First-principles data

- F-43m CdSe(110) on P63mc BeO(11-20): r2SCAN+rVV10 with HSE06 band edges valence offset (film less substrate) 2.43 eV, conduction offset (film less substrate) -5.77 eV
- AgI(100)/CuInTe₂(001) heterojunction, lattice match 3: r2SCAN+rVV10 with dielectric-dependent hybrid r2SCAN band edges (remark: not checked against measurements) valence offset (film less substrate) -1.11 eV, conduction offset (film less substrate) 1.08 eV
- BaCu₂O₂(112)/AgScSe₂(101̄0) heterojunction: r2SCAN+rVV10 with HSE06 band edges valence offset (film less substrate) -1.03 eV, conduction offset (film less substrate) 0.20 eV
- CuBr(110)/AlAs(110) heterojunction: r2SCAN+rVV10 (remark: not checked against measurements) valence offset (film less substrate) 0.37 eV, conduction offset (film less substrate) -0.43 eV
- GaAs(110)/Si(110) heterojunction: r2SCAN+rVV10 valence offset (film less substrate) 0.08 eV [experiment: the interface of Si with GaAs: valence band offset 0.05 eV (Si's edge is the higher, (110) face, amorphous Si on GaAs(110), photoemission)]
- AlAs(110)/InGaAs₂(100) [zincblende (110)] heterojunction, lattice match 3: HSE06 (remark: this method missed its lab check) valence offset (film less substrate) -0.71 eV, conduction offset (film less substrate) 0.68 eV
- Sc₂Te₃(001)/AlF₃(101̄4) heterojunction: r2SCAN+rVV10 with HSE06 band edges valence offset (film less substrate) 7.85 eV, conduction offset (film less substrate) -2.56 eV
- I41/a CaMoO4(101) on R-3 TiNb3O6(11-20): r2SCAN+rVV10 with HSE06 band edges valence offset (film less substrate) -2.20 eV, conduction offset (film less substrate) 1.27 eV